Calculated properties

Within r²SCAN+rVV10, for its lowest face, RaSnO3 (Pm-3m) is found to have a surface energy of 1.35 J/m². Within r²SCAN, for its lowest face, Ca6OSn2 (Fm-3m) is found to have a surface energy of 0.72 J/m² and an ionisation energy of the face of 2.06 eV. AgB6BiHf4 (P3m1) was studied in PBEsol, for its lowest face, where its surface energy equals 0.35 J/m² and its work function equals 3.72 eV. HfTaC2 (R-3m) was studied in r²SCAN, for its lowest face, where its surface energy equals 1.75 J/m² and its work function equals 3.46 eV. Within r²SCAN, for its lowest face, BaZr2Si2O (Pmmn) is found to have a surface energy of 0.14 J/m² and a work function of 2.87 eV. Cl5RbZr4 (P2/c) was studied in r²SCAN+rVV10, for its lowest face, where its surface energy equals 0.11 J/m² and its work function equals 3.92 eV. GeV16S24 (P-1) was studied in r²SCAN, for its lowest face, where its surface energy equals 0.15 J/m² and its work function equals 5.25 eV. vanadium monoxide (VO) (Pmmn) was studied in r²SCAN, for its lowest face, where its surface energy equals 1.40 J/m² and its ionisation energy of the face equals 1.98 eV. B32FLi8Ti12 (R-3m) was studied in r²SCAN, for its lowest face, where its surface energy equals 0.27 J/m² and its work function equals 3.17 eV. Within r²SCAN+rVV10, for its lowest face, KNbO2 (P63/mmc) is found to have a surface energy of 0.71 J/m² and an ionisation energy of the face of 2.77 eV. Within r²SCAN+rVV10, for its lowest face, N4O2RbTaTi4 (P63/mmc) is found to have a surface energy of 0.24 J/m² and a work function of 2.73 eV. Zr3Sn2B4 (P-3m1) was studied in r²SCAN, for its lowest face, where its surface energy equals 0.61 J/m² and its work function equals 4.90 eV. KSc21Te32 (P2/m) was studied in r²SCAN+rVV10, for its lowest face, where its surface energy equals 0.12 J/m² and its ionisation energy of the face equals 4.81 eV. Within r²SCAN, for its lowest face, Pb2Pd3Pt3Si (P-62m) is found to have a surface energy of 0.96 J/m² and a work function of 4.44 eV. Within r²SCAN, for its lowest face, Cu2MgGeSe4 (I-42m) is found to have a surface energy of 0.33 J/m² and an ionisation energy of the face of 5.01 eV.